Calculated properties

LaPt5Si3 (space group Cmcm) | DFT-r2SCAN | shortest Pt–Si distance: 2.27 angstrom | shortest La–Pt distance: 3.36 angstrom